NiIr4In5 in P4/mmm by r²SCAN -> electrons per atom (filled shells, Ni 3d) 9.0, band centre from the Fermi level (filled shells, Ni 3d) -1.81 eV, electrons per atom (filled shells, Ir 5d) 8.2, band centre from the Fermi level (filled shells, Ir 5d) -2.59 eV, electrons per atom (filled shells, In 5s) 1.0, band centre from the Fermi level (filled shells, In 5s) -7.13 eV
CuPd6Cr2 in Fmmm by r²SCAN -> states at the Fermi level per eV per atom of its element (Cr 3d) 1.15, states at the Fermi level per eV per atom of its element (Pd 4d) 0.59, states at the Fermi level per eV per atom of its element (Cu 3d) 0.22
Li2LaNpTe4 in P2/m by r2SCAN+rVV10 -> volume 30.7 Å³/atom
BiAcCa2O6 in R3 by r²SCAN -> energy above hull 46 meV/atom, cohesive energy 5.27 eV/atom, density 6.48 g/cm³, formation energy with spin-orbit coupling -2.526 eV/atom